{"compound": "monoclinic HfO2", "space_group": "P21/c", "system": "Na on Hf's site, net spin 1 μB at charge 0 and 0 μB at charge -1, in a metastable form at charge -1", "method": "DD-r²SCAN", "remark": "the host also self-traps holes; such values missed their lab check", "vertical emission energy if radiative (hole capture at charge -1) [eV]": 0.45, "vertical photoionization energy (hole release from charge 0) [eV]": 3.78}
{"compound": "diamond cubic Si", "space_group": "Fd-3m", "system": "interstitial Be, net spin 1 μB at charge +1 and 0 μB at charge 0, in a metastable form at charge 0", "method": "DD-r²SCAN", "remark": "such values missed their lab check", "vertical emission energy if radiative (electron capture at charge +1) [eV]": 0.18, "vertical photoionization energy (electron release from charge 0) [eV]": 0.27, "vertical emission energy if radiative (hole capture at charge 0) [eV]": 0.87, "vertical photoionization energy (hole release from charge +1) [eV]": 0.96}
{"compound": "alpha-quartz silicon dioxide", "system": "Os at the Si position, net spin 0 μB at charge 0 and 1 μB at charge -1, in a metastable form at charge -1", "method": "HSE", "remark": "the spin is unsure; a lower electronic state was found; such energies were too low in their lab check", "vertical emission energy if radiative (electron capture at charge 0) [eV]": 0.96, "vertical photoionization energy (electron release from charge -1) [eV]": 4.43, "vertical emission energy if radiative (hole capture at charge -1) [eV]": 3.39, "vertical photoionization energy (hole release from charge 0) [eV]": 6.86}
{"compound": "hexagonal La2O3", "space_group": "P-3m1", "system": "interstitial H, net spin 1 μB at charge 0 and 0 μB at charge -1, in a metastable form at charge 0", "method": "HSE", "remark": "one charge is never the lowest (negative U); such energies were too low in their lab check", "vertical emission energy if radiative (electron capture at charge 0) [eV]": 2.26, "vertical photoionization energy (electron release from charge -1) [eV]": 4.68}